r2SCAN + harmonic transition-state theory run on TiAl (titanium monoaluminide) (P4/mmm), Br_i migration, in the slowest direction, within the (001) plane (remark: not checked against measurements; run without spin, though r2SCAN would give the crystal moments; most of the impurity would be trapped at vacancies, so a measured diffusivity would be lower) finished: log10 of the diffusion coefficient in m²/s at 100 °C = -29.4, log10 of the diffusion coefficient in m²/s at 400 °C = -19.0, log10 of the diffusion coefficient in m²/s at 800 °C = -14.1, activation energy for diffusion from the Arrhenius slope at 400 °C = 1.74 eV, log₁₀[D₀/(m² s⁻¹)] at 400 °C = -5.9
r2SCAN+rVV10 + harmonic transition-state theory on rescaled r2SCAN geometries and vibrations run on Ta (P42/mnm), S migration by the interstitial mechanism, in the fastest direction, along [001] (remark: not checked against measurements) finished: log10 of the diffusion coefficient in m²/s at 100 °C = -20.7, log10 of the diffusion coefficient in m²/s at 400 °C = -14.3, log10 of the diffusion coefficient in m²/s at 800 °C = -11.4, activation energy for diffusion from the Arrhenius slope at 400 °C = 1.06 eV, log₁₀[D₀/(m² s⁻¹)] at 400 °C = -6.4
RPBE + harmonic transition-state theory on rescaled r2SCAN geometries and vibrations run on one additional He atom incorporated in an amorphous Ta4N5 matrix, mean over cells, no tunneling (remark: not checked against measurements; a cell of the glass isn't fully settled; the settled glass's own saddles weren't calculated, which makes the barrier unsure; for H in metallic glasses such barriers are mostly above the measured ones; a learned potential made the glass; may be off by several orders of magnitude) finished: log10 of the diffusion coefficient in m²/s at 25 °C = -53.3, log10 of the diffusion coefficient in m²/s at 100 °C = -43.9, log10 of the diffusion coefficient in m²/s at 400 °C = -27.3
PBEsol + harmonic transition-state theory on rescaled r2SCAN geometries and vibrations run on Ti2N (dititanium nitride) (P4_2/mnm), I_i migration, in the slowest direction, within the (001) plane (remark: not checked against measurements; the lowest interstitial has a host atom off its site, which may take a high barrier to reach; in the undisturbed crystal it would dissolve less, bind to vacancies more strongly and perhaps move faster; the small cell strains the interstitial, raising its energy; the small cell strains the saddle, raising its energy; one saddle of the network is mostly a move of host atoms, with an assumed prefactor; most of the impurity would be trapped at vacancies, so a measured diffusivity would be lower; reaching this path from the most stable site may cost more) finished: log10 of the diffusion coefficient in m²/s at 100 °C = -35.9, log10 of the diffusion coefficient in m²/s at 400 °C = -22.8, log10 of the diffusion coefficient in m²/s at 800 °C = -16.8, activation energy for diffusion from the Arrhenius slope at 400 °C = 2.16 eV, log₁₀[D₀/(m² s⁻¹)] at 400 °C = -6.7
RPBE + harmonic transition-state theory on rescaled r2SCAN geometries and vibrations run on TaN (P-62m), O migration by the interstitial mechanism, on the way O takes a site of N and pushes that atom out, in the fastest direction, within the (001) plane (remark: not checked against measurements; a lower path may have been missed) finished: log10 of the diffusion coefficient in m²/s at 100 °C = -64.8, log10 of the diffusion coefficient in m²/s at 400 °C = -38.2, log10 of the diffusion coefficient in m²/s at 800 °C = -25.8, activation energy for diffusion from the Arrhenius slope at 400 °C = 4.43 eV, log₁₀[D₀/(m² s⁻¹)] at 400 °C = -5.0
r2SCAN + harmonic transition-state theory run on Mo2C (molybdenum hemicarbide) (Pbcn), N_i migration, at rest N takes a site of C and pushes that atom out, in the fastest direction, along [001] (remark: not checked against measurements; the lowest interstitial has a host atom off its site, which may take a high barrier to reach; in the undisturbed crystal it would dissolve less, bind to vacancies more strongly and perhaps move faster; one saddle of the network is mostly a move of host atoms, with an assumed prefactor; most of the impurity would be trapped at vacancies, so a measured diffusivity would be lower; reaching this path from the most stable site may cost more) finished: log10 of the diffusion coefficient in m²/s at 100 °C = -26.9, log10 of the diffusion coefficient in m²/s at 400 °C = -17.8, log10 of the diffusion coefficient in m²/s at 800 °C = -13.6, activation energy for diffusion from the Arrhenius slope at 400 °C = 1.51 eV, log₁₀[D₀/(m² s⁻¹)] at 400 °C = -6.5
PBEsol + harmonic transition-state theory on rescaled r2SCAN geometries and vibrations run on Ti2CN (I4_1/amd), B_i migration, in the slowest direction, along [001] (remark: not checked against measurements; most of the impurity would be trapped at vacancies, so a measured diffusivity would be lower) finished: log10 of the diffusion coefficient in m²/s at 100 °C = -25.5, log10 of the diffusion coefficient in m²/s at 400 °C = -17.0, log10 of the diffusion coefficient in m²/s at 800 °C = -13.1, activation energy for diffusion from the Arrhenius slope at 400 °C = 1.40 eV, log₁₀[D₀/(m² s⁻¹)] at 400 °C = -6.5
r2SCAN+rVV10 + harmonic transition-state theory on rescaled r2SCAN geometries and vibrations run on Ru-Ti compound RuTi (Pm-3m), F_i migration (remark: not checked against measurements; most of the impurity would be trapped at vacancies, so a measured diffusivity would be lower) finished: log10 of the diffusion coefficient in m²/s at 100 °C = -16.5, log10 of the diffusion coefficient in m²/s at 400 °C = -12.5, log10 of the diffusion coefficient in m²/s at 800 °C = -10.6, activation energy for diffusion from the Arrhenius slope at 400 °C = 0.67 eV, log₁₀[D₀/(m² s⁻¹)] at 400 °C = -7.5
PBEsol + harmonic transition-state theory on rescaled r2SCAN geometries and vibrations run on ZrN (zirconium mononitride) (Fm-3m), He_i migration (remark: not checked against measurements; most of the impurity would be trapped at vacancies, so a measured diffusivity would be lower) finished: log10 of the diffusion coefficient in m²/s at 100 °C = -20.5, log10 of the diffusion coefficient in m²/s at 400 °C = -14.1, log10 of the diffusion coefficient in m²/s at 800 °C = -11.2, activation energy for diffusion from the Arrhenius slope at 400 °C = 1.06 eV, log₁₀[D₀/(m² s⁻¹)] at 400 °C = -6.2
PBEsol + harmonic transition-state theory on rescaled r2SCAN geometries and vibrations run on tantalum nitride (Ta4N3) (I4/mmm), F_i migration, on the way F takes a site of N and pushes that atom out, in the slowest direction, nearly isotropic (remark: not checked against measurements) finished: log10 of the diffusion coefficient in m²/s at 100 °C = -44.9, log10 of the diffusion coefficient in m²/s at 400 °C = -27.8, log10 of the diffusion coefficient in m²/s at 800 °C = -19.9, activation energy for diffusion from the Arrhenius slope at 400 °C = 2.84 eV, log₁₀[D₀/(m² s⁻¹)] at 400 °C = -6.5